Calculations on Cu₄HfS₄ [I4̄2m] with HSE06 yield a calculated least direct gap of 2.97 eV and a calculated band gap with spin-orbit coupling of 2.85 eV.

Calculations on LiBaAuBiP [P4/nmm] with r²SCAN yield a volume of 25 Å³/atom.

With r2SCAN+rVV10, we obtain for SrZrN₂ [R3̄m] a volume of 14 Å³/atom.

With r²SCAN, we obtain for NaPdH [P6̄m2] a net magnetic moment of 0.0 μB/atom.